{"compound": "Ti4MoN4", "space_group": "I4/m", "system": "(100) surface, 9.9 Å film", "method": "r²SCAN+SOC", "mean density of states in a window of roughly ±0.2 eV centred on E_F [states/eV per atom]": 0.512}
{"compound": "monoclinic NbMoWSSe5", "space_group": "Cm, monoclinic", "method": "r²SCAN+D3(BJ)", "average nearest-neighbor distance around Mo (CN = 6) [Å]": 2.534, "average nearest-neighbor distance around W (CN = 6) [Å]": 2.512}
{"compound": "tetragonal SrCo2GeP", "space_group": "I4mm, tetragonal", "system": "Zn on the Ge site, sublattice concentration 1/5", "method": "BEEF-vdW", "mean density of states in a window of roughly ±0.4 eV centred on E_F [states/eV per atom]": 0.593}
{"compound": "trigonal Co2Ag3Cu", "space_group": "P3m1, trigonal", "system": "(11-20) surface plane, t_film = 4.0 Å", "method": "GGA-PBEsol", "net spin moment [μB/atom]": 0.61}
{"compound": "monoclinic MnS6F2", "space_group": "C2/m, monoclinic", "system": "ultrathin sheet, 1-layer", "method": "SOGGA", "remark": "not the ground state", "CBM depth below vacuum [eV]": 3.97}
{"compound": "cubic TiRhCuAl", "space_group": "F-43m, cubic", "system": "Ga on the Al site, sublattice concentration 1/8", "method": "r²SCAN", "mean density of states in a window of roughly ±0.4 eV centred on E_F [states/eV per atom]": 0.656}
{"compound": "triclinic AgGeSiP3", "space_group": "P1, triclinic", "method": "GGA-PBEsol", "volume per atom [Å^3/atom]": 19.8}
{"compound": "Sn4Si9C", "space_group": "Cm", "method": "GGA-PBEsol", "elastic-constant Debye temperature T_D [K]": 379.0}
{"compound": "Ag3Sn", "space_group": "Pm-3m", "system": "Au substituting for Ag, 1 in 24", "method": "r²SCAN", "substitution energy [eV]": -0.21}
{"compound": "triclinic Mg2CuTeO6", "space_group": "P1, triclinic", "system": "neutral Mg-site vacancy (6-fold site), periodic cell with 30 atoms", "method": "r²SCAN", "average outward breathing displacement of the defect's nearest neighbours [Å]": 0.145, "maximum host-atom displacement Δr_max [Å]": 0.266}
{"compound": "SrCuO2", "system": "(100) thin film, roughly 9 Å in thickness, outermost Cu sites occupied by Ni", "method": "HSE", "remark": "doubtful: the cells may be in different spin or electronic states, so their differences needn't come from the stated change", "work function Φ [eV]": 2.98}
{"compound": "tetragonal NaTl2MnCl6", "space_group": "I4/m, tetragonal", "system": "neutral Tl self-interstitial, periodic cell with 30 atoms", "method": "PBEsol+DMFT", "maximum PM-phase persistent d-shell moment [μ_B]": 4.836, "highest instantaneous on-site magnetic moment of the d electrons [μ_B]": 4.852}